DFT results

Task: estimate the GGA-PBEsol result for Rb2TlAsO4 (Imm2) (remark: without LO-TO splitting).
Answer: highest optical phonon frequency at Γ 779 1/cm

Q: What does r²SCAN give for GaAlB2Sb4 (Cm) (remark: without LO-TO splitting)?
A: The highest optical phonon frequency at Γ is 552 1/cm.

Q: What does GGA-PBEsol give for GePb2Te3 (P-3m1) (at 2 GPa) (remark: without LO-TO splitting)?
A: The highest optical phonon frequency at Γ is 148 1/cm.

Q: What does r²SCAN give for InGeTe2 (R-3m) (-1% strain applied along the [1-100] axis) (remark: without LO-TO splitting)?
A: The highest optical phonon frequency at Γ is 146 1/cm.

Task: estimate the GGA-PBEsol result for Heusler VNi2Ga (remark: without LO-TO splitting).
Answer: highest optical phonon frequency at Γ 225 1/cm

Q: What does GGA-PBEsol give for TiCoSi (P-62m) (+2.4% strain applied along the [11-20] axis) (remark: without LO-TO splitting)?
A: The highest optical phonon frequency at Γ is 445 1/cm.

Q: What does GFN1-xTB (tight binding) give for InGa5P5Sb (P3m1) (+1.2% biaxial strain parallel to (0001)) (remark: without LO-TO splitting)?
A: The highest optical phonon frequency at Γ is 360 1/cm.

Task: estimate the PBEsol+D4 result for In2Al2PAs3 (P-4m2) (-1% biaxial strain in the (110) plane) (remark: without LO-TO splitting).
Answer: highest optical phonon frequency at Γ 373 1/cm